First-principles data

Crystal	Space group	System	Theory	Remark	Formation energy [eV per atom]	expt.
AlMn2ScAs	I4mm, #107	spins ferromagnetic	DFT-PBEsol	-	-0.39	-
MoTiS4	P2/m, #10	-	PBE+D3(BJ)	-	-1.04	-
VPtS2Se2	P3m1	-	rev-vdW-DF2	-	-0.59	-
Al2AsSb	P-4m2	-	PBE+D3	-	-0.30	-
InGaBi2O6	P-6m2, #187	-	DFT-PBEsol	-	-1.47	-
Au3Be4Mg	R3, #146	-	DFT-PBE	-	-0.12	-
ordered Sc0.5Al0.5N	I-42d, #122	-	r2SCAN+rVV10	-	-1.70	-
GaTlSeTe	P-6m2, #187	-	PBE+D3	-	-0.29	-
PrCo6GaSi5	P6mm	-	DFT-PBE	-	-0.42	-
rocksalt MnS	-	-	DFT-PBE	not the ground state; doubtful	-0.45	formation enthalpy = -49 kcal/mol (alabandite, 298 K)
NiCoGeSi	Pmm2, #25	-	PET-OMat-S (machine-learned potential)	doubtful: it relaxed to a cell whose proportions differ from the given one's by over 8%	-0.28	-
TaMg14Ca	P-6m2, #187	-	DFT-r2SCAN	doubtful: it includes the strain energy of another functional's geometry	0.13	-
Co3Ni3Cd2N2	Pmmm	-	BLYP	doubtful: it includes the strain energy of another functional's geometry	0.03	-
Zn2C	Pnnm, #58	-	PBEsol+D3(BJ)	doubtful: it includes the strain energy of another functional's geometry	0.66	-
SnZnN2	Ima2, #46	-	PET-MAD-S 1.6 (machine-learned potential)	-	0.30	-
LuPtCu4	F-43m	-	DFT-PBE	-	-0.40	-
Pb2SnHg2S5	R3m	-	DFT (LDA)	-	-0.49	-
In3ScAl2N6	P31m	-	PET-OMat-S (machine-learned potential)	-	-0.68	-
Pb3CdTeSe3	Cm, #8	-	MACE-MPA-0 (machine-learned potential)	doubtful	-0.48	-
Ga7NiTa10	P-31m, #162	-	DFT-PBE	-	-0.24	-
BaPtAl	P-6m2	-	PET-MAD-S 1.6 (machine-learned potential)	-	-0.88	-
Ti2CaPbO6	P4/mmm, #123	-	SCAN	doubtful: it includes the strain energy of another functional's geometry	-3.01	-
Ni3IrSiGe3	Pm, #6	-	DFT-r2SCAN	-	-0.35	-
AuCs2PCl6	P4/mmm, #123	-	r2SCAN+D3(BJ)	-	-1.26	-